- Cu₂CdSnSeTe₃ (Cm), under uniaxial strain of +3% in the [010] direction: r²SCAN+SOC average DOS within approximately ±0.2 eV of the Fermi level 0.023 states/eV per atom, E_strain 4.492 meV/atom, uniaxial tensile stress (negative in compression) 1.653 GPa
- KIn₂ (Imma): AM05 average DOS within approximately ±0.2 eV of the Fermi level 0.609 states/eV per atom
- CaZnGa3 (I-4m2): vdW-DF3-opt1 average DOS within approximately ±0.2 eV of the Fermi level 0.215 states/eV per atom
- In₃BP₄ (R3m), constrained to the Ga₃BP₄ lattice: DFT-PBEsol average DOS within approximately ±0.2 eV of the Fermi level 0.086 states/eV per atom
- SrMgCuZn (R3m): DFT-HSE06 average DOS within approximately ±0.2 eV of the Fermi level 0.495 states/eV per atom, average Fermi velocity 6.733 10⁵ m/s
- Hf₂ZnC (P6₃/mmc): WC average DOS within approximately ±0.2 eV of the Fermi level 0.618 states/eV per atom
- Zr₂PtPdGa₂ (P-6m2): HISS+SOC average DOS within approximately ±0.2 eV of the Fermi level 0.425 states/eV per atom
- CaPtAl₂ (R3m): DFT-PBEsol average DOS within approximately ±0.2 eV of the Fermi level 0.409 states/eV per atom, average Fermi velocity 6.917 10⁵ m/s, GH 42.97 GPa, polycrystalline Young's modulus (Hill) 107.0 GPa, elastic constant C11 178.3 GPa, elastic constant C12 68.20 GPa
- Y₂Ir₂In (Immm): MS-PBEl average DOS within approximately ±0.2 eV of the Fermi level 0.695 states/eV per atom
- LuTa₂Ru₃ (P4/mmm): DFT-PBEsol average DOS within approximately ±0.2 eV of the Fermi level 0.764 states/eV per atom, GH 72.13 GPa, polycrystalline Young's modulus (Hill) 193.9 GPa, elastic constant C11 306.5 GPa, elastic constant C12 174.9 GPa, elastic constant C13 166.1 GPa
- VGe2 (P6222), on the lattice of TiGe2: DFT-r2SCAN average DOS within approximately ±0.2 eV of the Fermi level 0.492 states/eV per atom
- Ag₃BiS₄ (C2/m), constrained to the Ag₃BiSe₄ lattice: TASK average DOS within approximately ±0.2 eV of the Fermi level 0.346 states/eV per atom
- La2Ru2GeSi (P4mm), at 4 GPa: r²SCAN+SOC average DOS within approximately ±0.2 eV of the Fermi level 0.731 states/eV per atom
- RuRh₂Pt (I-4m2): TM average DOS within approximately ±0.2 eV of the Fermi level 1.208 states/eV per atom, average Fermi velocity 4.412 10⁵ m/s
- C16 Zr₂Ni: SCAN+rVV10 average DOS within approximately ±0.2 eV of the Fermi level 0.929 states/eV per atom
- CoSi (C2/m): AM05 average DOS within approximately ±0.2 eV of the Fermi level 0.408 states/eV per atom, average Fermi velocity 2.267 10⁵ m/s